Calculated properties

Task: estimate the r2SCAN on HSE06 geometries result for O-site Cl paired with O-site F in alpha-Al₂O₃ (charge +1, spin 1/2, about C1 symmetry, nucleus: O with 4 Al at 1.87 to 1.99 Å, 3.9 Å from the atom with the most spin) (remark: this charge is never the stable one).
Answer: Voronoi spin population of the atom 0.022 electrons

Task: estimate the r2SCAN+rVV10 result for the reaction Si-C + HCl → Si-Cl + H-C of one molecule with one Si-C bond in Si₄₀O₄₀N₁₈C₁₀H₁₄ model of amorphous SiOCN with 11 at.% hydrogen (at one Si–C bond, 2.03 Å long, picked to give a low transition state, the attacked Si bound to 1 O, 1 N and 2 C and the leaving C bound to 4 Si at 99°, 115° and 116° to the bond) (remark: the glass is a bond-switching model).
Answer: ΔZPE of the pre-reaction complex (vs. free molecule + bare glass) 0.05 eV and zero-point contribution to the energy of reaction (referenced to the isolated molecule and pristine glass) 0.17 eV